Simulation summary

According to transition-state theory on rev-vdW-DF2//r²SCAN+rVV10, the reaction Hf(NMe2)4 → C8H23HfN4* + H* (by C-H scission; Hf(NMe2)4 = tetrakis(dimethylamido)hafnium) at a full inhibitor layer of butylphosphonic acid (bound by BuPO3H2 → PC4H10O3* + ½ H2; 5.9 per nm²) on bare Mo(110) (1.54 nm² cell, gas at 10 Pa) (remark: not checked against measurements; a surface atom is drawn up, over an unknown barrier; from a constrained structure, not a true saddle; its electronic state is in doubt; the final products' energy is unknown; the inhibitors move aside, over an unknown barrier; with estimated vibrations) has a log10 of the site-normalised net rate (s⁻¹) at 150 °C, parallel reactions not considered of -121.1, a log10 of the site-normalised net rate (s⁻¹) at 250 °C, parallel reactions not considered of -99.1 and a log10 of the site-normalised net rate (s⁻¹) at 350 °C, parallel reactions not considered of -84.2.